Calculated properties

With r2SCAN+rVV10, we obtain for the reaction S(surface) + 1/2 Cl2(g) → Cl(surface) + 1/2 S2(g) on 1L-MoS$_2$ after S → Cl exchange of 1.4 S per nm² (1.40 nm² cell) (remark: not checked against measurements) an average reaction energy from zero to this coverage of 1.54 eV.
Calculations on the reaction 1/2 Cl2(g) → Cl(surface) on Si(111), each top Si atom capped by one Cl, after adsorption of 10.4 Cl nm⁻² (1.15 nm² cell) with RPBE//r2SCAN+rVV10 (remark: r2SCAN+rVV10 missed its lab check on metals; a rebuilt layer, which a real surface needn't reach) yield an average reaction energy from zero to this coverage of -1.22 eV and an avg. reaction energy, initial coverage 6.9 nm⁻², final coverage as stated of -1.89 eV.
Calculations on the reaction N(g) → N(surface) on initially clean Ge(100)-p(2×2) with buckled dimers after adsorption of 3.1 N atoms per nm² (1.28 nm² cell) with r2SCAN+rVV10 (remark: this method missed its lab check on metals; a rebuilt layer, which a real surface needn't reach) yield an average reaction energy from zero to this coverage of -4.68 eV.
Calculations on the reaction O(surface) + F2(g) → 2 F(surface) + 1/2 O2(g) on α-cristobalite SiO$_2$(101) (initially 4.9 F/nm²) after 2.5 (O → 2 F) exchanges per nm² (1.63 nm² cell) with RPBE//r2SCAN+rVV10 (remark: not checked against measurements) yield an average reaction energy from zero to this coverage of -3.75 eV.
With RPBE//r2SCAN+rVV10, we obtain for the reaction F(g) → F(surface) on initially bare Mo(100), after adsorbing 2.5 F per nm² (0.79 nm² cell) (remark: r2SCAN+rVV10 missed its lab check; a rebuilt layer, which a real surface needn't reach; r2SCAN+rVV10's magnetism here may be an artefact) an average reaction energy from zero to this coverage of -4.98 eV.
Calculations on the reaction 1/2 Cl2(g) → Cl(surface) on initially bare Al(110), after adsorbing 4.4 Cl per nm² (0.90 nm² cell) with r2SCAN+rVV10 (remark: this method missed its lab check) yield an average reaction energy from zero to this coverage of -2.51 eV and an avg. reaction energy, initial coverage 2.2 nm⁻², final coverage as stated of -2.47 eV.
With RPBE//r2SCAN+rVV10, we obtain for the reaction HF(g) → F(surface) + 1/2 H2(g) on initially bare Si0.5Ge0.5(100), with buckled dimers (p(2×2)), after adsorbing 1.6 F per nm² (1.23 nm² cell) (remark: r2SCAN+rVV10 missed its lab check on metals; one random arrangement of the alloy) an average reaction energy from zero to this coverage of -1.41 eV.
Calculations on the reaction O(surface) + Cl2(g) → 2 Cl(surface) + 1/2 O2(g) on originally bare RuO$_2$(110) in which 0.9 O per nm² were replaced by 2 Cl apiece (1.18 nm² cell) with r2SCAN+rVV10 (remark: not checked against measurements) yield an average reaction energy from zero to this coverage of -1.84 eV.
Calculations on the reaction O(surface) + Cl2(g) → 2 Cl(surface) + 1/2 O2(g) on initially bare amorphous InGaZnO4, after replacing 6.0 O per nm² by 2 Cl each (1.16 nm² cell) with r2SCAN+rVV10 (remark: not checked against measurements; a rebuilt layer, which a real surface needn't reach; one patch of a glass that a learned potential made) yield an average reaction energy from zero to this coverage of -1.47 eV.
With rev-vdW-DF2//r2SCAN+rVV10, we obtain for the reaction O(surface) + 2 HF(g) → 2 F(surface) + H2O(g) on initially bare anatase TiO2(101), after replacing 1.7 O per nm² by 2 F each (1.16 nm² cell) (remark: not checked against measurements) an average reaction energy from zero to this coverage of -1.32 eV and an avg. reaction energy, initial coverage 0.9 nm⁻², final coverage as stated of -1.34 eV.
With RPBE//r2SCAN+rVV10, we obtain for the reaction 1/2 O2(g) → O(surface) on initially clean Rh(100) after adsorption of 3.5 O atoms per nm² (1.15 nm² cell) (remark: r2SCAN+rVV10 missed its lab check) an average reaction energy from zero to this coverage of -1.70 eV and an avg. reaction energy, initial coverage 0.9 nm⁻², final coverage as stated of -1.70 eV.
With RPBE//r2SCAN+rVV10, we obtain for the reaction Cl(g) → Cl(surface) on TiN(111), with a full layer of O in the places of the next N, after adsorbing 9.7 Cl per nm² (0.93 nm² cell) (remark: not checked against measurements; a rebuilt layer, which a real surface needn't reach) an average reaction energy from zero to this coverage of -2.42 eV.